Simulation summary

Q: What does TASK give for near-interfacial V_O in model 2 of an amorphous SiO2/InGaZnO4 bilayer, both layers amorphous (distance from interface 1 into the amorphous InGaZnO4: 0.5 Å) (remark: one site in one model; a metastable level in HSE06; the glass itself may hold the carrier; includes a wider rearrangement of the stack; a lower structure may be missing; the same calculation in HSE06 missed its lab check)?
A: The ε(+2/+1) − E_VBM, a-InGaZnO4 is 2.25 eV.